Simulation summary

With r2SCAN+U, we obtain for monoclinic LiGa$_{4}$VO$_{8}$ (C2/m) a 2p orbital population per O atom (occupied states) of 5.0 and an oxygen 2p band centre (filled states only, valence band top at zero) of -4.07 eV.

Calculations on triclinic C$_{12}$H$_{44}$Cl$_{2}$MnN$_{8}$O$_{10}$ (P$\bar{1}$) with r2SCAN+U+rVV10 yield a spontaneous magnetization of 0.088 T.

With DFT (r2SCAN), we obtain for PbTcO4 (P21/c) a computed energy gap of 0.00 eV.

Calculations on Co2N (Pnnm) with DFT (r2SCAN) yield a Pugh ratio (K/G) of 2.02, a longitudinal sound velocity v$_{L}$ of 6.44 km s⁻¹, a transverse acoustic velocity of 3.52 km s⁻¹, a mean sound velocity v$_{m}$ of 3.92 km s⁻¹, a characteristic Debye temperature Θ of 558 K and a minimum lattice thermal conductivity of 1.7 W/mK.

With r2SCAN+rVV10 shifted to the HSE06 gap, we obtain for trigonal RbPbTbBr$_{6}$ (P$\bar{3}$1c) a refractive index in the long-wavelength limit of 1.86, an electronic part of the relative permittivity (ε$_{el}$) of 3.45, an index of refraction at 589 nm of 1.91, an optical anisotropy Δn in the long-wavelength limit of 0.043, a Δn at 589 nm of 0.052 and a V$_{d}$ of 22.

With r2SCAN+rVV10, we obtain for FeOCl-type zirconium nitride iodide an elastic stiffness C44 of 9.5 GPa, an elastic stiffness C55 of 15.0 GPa and an elastic stiffness C66 of 71.9 GPa.

With DFT (r2SCAN), we obtain for TmPd2Si (Pnma) an unscreened intraband plasma energy of 2.59 eV, a smallest eigenvalue of the unscreened plasma frequency tensor of 2.12 eV, a ħω of the lowest plasmon of 16.11 eV, an opaque-surface solar absorptance α$_{sol}$ of 47 %, a T$_{lum}$ (film thickness 10 nm) of 24 % and a hyperbolic window width of 0.00 eV.

Calculations on orthorhombic BaLaAuTe$_{3}$ (Pnma) with r2SCAN+rVV10 yield a VB1–VB2 splitting of 0.05 eV.